crystal & symmetry & system & expt. & theory & remark & result \\
\hline
Zn$_{0.8125}$Mg$_{0.1875}$Se$_{0.5625}$Te$_{0.4375}$/MgS$_{1-x}$Se$_x$ (x = 0.6875) interface on a (001) InP substrate & - & - & - & HSE06 + spin-orbit coupling & - & electron barrier from Zn$_{0.8125}$Mg$_{0.1875}$Se$_{0.5625}$Te$_{0.4375}$ into MgS$_{0.3125}$Se$_{0.6875}$ 0.194 eV; hole barrier from Zn$_{0.8125}$Mg$_{0.1875}$Se$_{0.5625}$Te$_{0.4375}$ into MgS$_{0.3125}$Se$_{0.6875}$ 1.389 eV; calculated bandgap of Zn$_{0.8125}$Mg$_{0.1875}$Se$_{0.5625}$Te$_{0.4375}$ 2.070 eV; calculated bandgap of MgS$_{0.3125}$Se$_{0.6875}$ 3.653 eV \\
ZrOs/H-terminated diamond(111) Schottky junction & - & - & - & r2SCAN & - & specific interfacial energy 1.06 J m⁻² \\
TiC/O-terminated diamond(111) Schottky junction & - & - & - & r2SCAN & - & specific interfacial energy -2.97 J m⁻² \\
BiOI/In2Se3-oct heterobilayer & - & - & - & r2SCAN+rVV10 with HSE06 band edges & this method failed a lab check: barrier for holes & hole barrier from In$_2$Se$_3$-oct into BiOI -0.089 eV \\
Cs$_2$O(0001) (R$\bar{3}$m) covered by NiAs(10$\bar{1}$0) (P6$_3$/mmc) & - & - & - & r2SCAN+rVV10 with HSE06 band edges & this method failed a lab check: a barrier's change between two metals on one substrate & Schottky barrier to the conduction band 1.68 eV; Schottky barrier to the valence band 0.59 eV \\
Sr$_x$Pb$_{1-x}$SnO$_3$ (x = 0.5)/BaTiO$_3$ interface on a (001) BaTiO$_3$ substrate & - & - & - & a dielectric-dependent hybrid + spin-orbit coupling & - & hole barrier from Sr$_{0.5}$Pb$_{0.5}$SnO$_3$ into BaTiO$_3$ 0.283 eV; calculated bandgap of Sr$_{0.5}$Pb$_{0.5}$SnO$_3$ 3.368 eV; calculated bandgap of BaTiO$_3$ 3.187 eV \\
LaAlO$_3$(110) (Pm$\bar{3}$m) covered by Ag(111) (Fm$\bar{3}$m) & - & - & - & r2SCAN+rVV10 & - & minimum interfacial distance 2.24 Å; interfacial dipole energy 0.75 eV \\
VCoSi/Ge(001) Schottky junction & - & - & - & r2SCAN with HSE06 band edges & this method failed its lab check & Schottky barrier to the conduction band 0.53 eV; Schottky barrier to the valence band 0.12 eV \\
TlBiTe$_2$(0001) (R$\bar{3}$m) covered by Ga$_2$Te$_5$(100) (I4/m) & - & - & - & r2SCAN+rVV10 & - & work of separation 0.33 J m⁻²; minimum interfacial distance 3.27 Å; interfacial dipole energy 0.55 eV \\
Pt(001) bonded to SrF$_2$(111) & - & - & - & r2SCAN+rVV10 & - & interface spacing 2.35 Å \\
BiSe$_2$(10$\bar{1}$) (C2/m) covered by WB$_2$(0001) (P6$_3$/mmc) & - & - & - & r2SCAN+rVV10 & this method failed a lab check: work of separation & work of separation 3.39 J m⁻² \\
TiCu/GaP(001) Schottky junction & - & - & - & r2SCAN with HSE06 band edges & this method failed its lab check & Schottky barrier to the conduction band 1.02 eV; Schottky barrier to the valence band 1.21 eV \\
KSnAs(10$\bar{1}$0) (P6$_3$mc) covered by Mo(110) (Im$\bar{3}$m) & - & - & - & r2SCAN+rVV10 with HSE06 band edges & this method failed a lab check: a barrier's change between two metals on one substrate & Schottky barrier to the conduction band 0.71 eV; Schottky barrier to the valence band 0.15 eV \\
CeO$_2$(111) (Fm$\bar{3}$m) covered by BaMg$_2$P$_2$(0001) (P$\bar{3}$m1) & - & - & - & r2SCAN+rVV10 & - & work of separation 0.90 J m⁻²; minimum interfacial distance 2.02 Å; interfacial dipole energy -0.15 eV \\
a-Ti$_{0.6}$Ga$_{0.4}$O$_{1.31}$N$_{0.33}$ on a 4H-SiC substrate & - & - & - & r2SCAN & a learned potential made the glass & dielectric layer mass density 4.104 g/cc; insulator ε$_∞$ 4.850 \\
ZrGa$_2$/InP(001) Schottky junction & - & - & - & r2SCAN with HSE06 band edges & this method failed its lab check & Schottky barrier to the conduction band 0.33 eV; Schottky barrier to the valence band 1.01 eV \\
a-Ho$_2$O$_3$ on a Ge substrate & - & - & - & r2SCAN with hybrid band edges & a learned potential made the glass; this method failed its lab check; 4f levels left out & CBO (barrier for electrons) 2.266 eV; VBO (barrier for holes) 2.36 eV \\
NaHF$_2$(01$\bar{1}$2) (R$\bar{3}$m) covered by TeO$_3$(01$\bar{1}$2) (R$\bar{3}$c) & - & - & - & r2SCAN+rVV10 & - & work of separation 1.42 J m⁻²; minimum interfacial distance 1.24 Å; interfacial dipole energy 1.89 eV \\
SrHf$_x$Sn$_{1-x}$O$_3$ (x = 0.5)/SrZrO$_3$ interface on a (001) SrZrO$_3$ substrate & - & - & - & a dielectric-dependent hybrid + spin-orbit coupling & - & hole barrier from SrHf$_{0.5}$Sn$_{0.5}$O$_3$ into SrZrO$_3$ -0.119 eV; calculated bandgap of SrHf$_{0.5}$Sn$_{0.5}$O$_3$ 6.576 eV; calculated bandgap of SrZrO$_3$ 5.925 eV \\
Sr$_x$Pb$_{1-x}$GeO$_3$ (x = 0.5)/LaGaO$_3$ interface on a (001) LaGaO$_3$ substrate & - & - & - & a dielectric-dependent hybrid + spin-orbit coupling & - & hole barrier from Sr$_{0.5}$Pb$_{0.5}$GeO$_3$ into LaGaO$_3$ 0.733 eV; calculated bandgap of Sr$_{0.5}$Pb$_{0.5}$GeO$_3$ 1.198 eV; calculated bandgap of LaGaO$_3$ 5.822 eV \\
boron nitride (BN) & P6$_3$/mmc & - & BN (hexagonal, P63/mmc): band gap = 6.4 eV (approximate) & dielectric-dependent hybrid r2SCAN & - & calculated band-gap energy 6.66 eV \\
Ni in place of Ti at the interface of C54-TiSi2(010) on Si(001) & - & 0.67×10¹⁴ per cm² & - & r2SCAN & another sort of site lies lower; an idealized interface; this method failed its lab check & electron Schottky barrier height shift, doped minus undoped 0.04 eV \\
InGaP$_2$(112) (P$\bar{4}$m2) [zincblende (110)] covered by CuBr(110) (F$\bar{4}$3m), fit 2 & - & - & - & r2SCAN+rVV10 & - & work of separation 1.08 J m⁻²; minimum distance across the interface 2.17 Å; dipole at the interface 0.05 eV \\
a-SiZrO$_4$ on a 4H-SiC substrate & - & - & - & r2SCAN with hybrid band edges & a learned potential made the glass; this method failed a lab check: barrier for electrons & CBO (barrier for electrons) 1.267 eV \\